Within r2SCAN, the (011) face of CsAg2Te2 (space group P-1, no. 2) is found to have a HCOO adsorption energy (r2SCAN) of -1.16 eV.
Within r2SCAN, the (001) face of NiPSe (space group Pbca, no. 61) is found to have a HCOO adsorption energy (r2SCAN) of -0.51 eV.
NiCu2In5Sn (space group P4/mbm, no. 127) was studied in r2SCAN (remark: −1.88 eV and −1.63 eV on other faces), where its HCOO adsorption energy (r2SCAN) equals -1.55 eV.
The (0001) surface of Sr3Ag9S8 (space group R3m) was studied in r2SCAN, where its HCOO adsorption energy (r2SCAN) equals 0.18 eV.